Computed values

compound & space group & case & method & remark & result \\
\hline
monoclinic hafnium(IV) oxide & - & Si–C defect pair (Si$_{\mathrm{Hf}}$–C$_{\mathrm{O}}$), charge -2, at a 4-fold site of O, C1 symmetry, local vibrational mode: the 2nd highest of 2, shared by the defect's Si and C & PBEsol at r2SCAN's lattice & its lab check passed, but had no case like this; may lie within the host's longitudinal optical band & wave number within the harmonic approximation 834 cm-1 \\
a-SiO$_2$ surface at a coverage of 4.1 OH/nm² & - & band of the O-H stretch of OH bonded to Si (2 modes per cell) at the reacting site before the step O-H* + SiMe3Cl → O-SiMe3* + HCl, 1.5 nm² surface cell & r2SCAN+rVV10 & such values missed their lab check in r2SCAN+rVV10; one small patch, and a learned potential made the glass & harmonic vibrational frequency (intensity-weighted average) 3847 cm-1; anharmonic wavenumber ν̃_anh (Morse approximation) 3662 cm-1; harmonic frequency ω of the deuterated analog (D for H) 2801 cm-1 \\
cubic diamond (carbon) & - & H–Si defect pair (H$_{\mathrm{i}}$–Si$_{\mathrm{C}}$), charge +1, C1 symmetry, local vibrational mode: the highest of 2, an asymmetric C-H-C stretch & r²SCAN & rough, as the stretch pulls hard on its neighbours & wave number within the harmonic approximation 3142 cm-1; harmonic mode frequency ω (96-site supercell, Brillouin zone sampled at one point) 3127 cm-1; harmonic frequency with the defect's H replaced by D 2253 cm-1 \\
clean Si(001)-2×1 & - & gain peak (mostly the Si-H stretch of SiH bonded to two Cl and Ge) in the infrared difference spectrum (after less before, reacting groups only, field normal to the surface, 20 cm-1 line width) of the step SiH2Cl2(g) → SiHCl2* + H* (at neighbouring atoms of two dimers in one row (bare Ge and bare Ge)), 2.4 nm² cell & r2SCAN+rVV10 & the product may have lower forms & wave number (harmonic) 2230 cm-1 \\
4H-carborundum & - & C–C defect pair (C$_{\mathrm{i}}$–C$_{\mathrm{i}}$), 4H polytype, charge 0, Cs symmetry, local vibrational mode: the highest of 7, shared by the defect's C and C & HSE06 at r2SCAN's lattice & - & wave number within the harmonic approximation 1636 cm-1 \\
wurtzite GaN & P63mc & Al on Ga's site next to interstitial F, charge +1, Cs symmetry, local vibrational mode: the 7th highest of 7, in a phonon gap & r²SCAN & its lab check passed, but had no case like this & wave number within the harmonic approximation 398 cm-1 \\
(10-10) surface of AlN with one NH$_2$ group bonded to each outermost aluminum and one hydrogen atom to each outermost nitrogen & - & band of the bend of NH bonded to three Al (the lower in wavenumber of 2 such; 2 modes per cell) at the reacting site before the step N-H* + SiMe3(NMe2) → N-SiMe3* + HNMe2, 0.9 nm² surface cell & GGA-PBEsol & - & harmonic vibrational frequency (intensity-weighted average) 935 cm-1 \\
Ge(110):H with one H on every atop site & - & band of the bend of GeH bonded to three Ge (24 modes per cell), 1.4 nm² surface cell & r2SCAN+rVV10 & - & harmonic vibrational frequency (intensity-weighted average) 560 cm-1; harmonic frequency ω of the deuterated analog (D for H) 400 cm-1 \\
hydroxyl-covered (0001) face of alpha-Al$_2$O$_3$ with 15.3 bridged OH groups/nm² & - & band of the bend of OH bonded to two Al (the 2nd highest in wavenumber of 3 such; 2 modes per cell) at the reacting site before the step O-H* + O-HfCl3* → (O)2HfCl2* + HCl (earlier: HfCl4 binds at O-H and loses Cl as HCl), 1.4 nm² surface cell & GGA-PBEsol & such values missed their lab check in r2SCAN+rVV10 & harmonic vibrational frequency (intensity-weighted average) 828 cm-1 \\
cubic zinc monoselenide & - & H–N defect pair (H$_{\mathrm{i}}$–N$_{\mathrm{Se}}$), charge 0, C3v symmetry, local vibrational mode: the 3rd highest of 4, 2-fold degenerate & RPBE at r2SCAN's lattice & - & harmonic mode frequency ω (64-site supercell, Brillouin zone sampled at one point) 507 cm-1 \\
β-trisilicon tetranitride & P6$_3$/m & C–B defect pair (C$_{\mathrm{N}}$–B$_{\mathrm{Si}}$), charge +1, C1 symmetry, local vibrational mode: the 2nd highest of 3 & RPBE at r2SCAN's lattice & may lie within the host's longitudinal optical band & wave number within the harmonic approximation 1139 cm-1 \\
gaseous AlFI2⁺ & - & doublet, cation of: fluorodiiodoaluminium & ωB97X-D3(BJ) & - & harmonic vibrational wavenumber (mode 1 of 6, in increasing order) 98 cm-1; harmonic vibrational wavenumber (mode 2 of 6, in increasing order) 122 cm-1; harmonic vibrational wavenumber (mode 3 of 6, in increasing order) 160 cm-1; harmonic vibrational wavenumber (mode 4 of 6, in increasing order) 315 cm-1; harmonic vibrational wavenumber (mode 5 of 6, in increasing order) 326 cm-1; harmonic vibrational wavenumber (mode 6 of 6, in increasing order) 962 cm-1 \\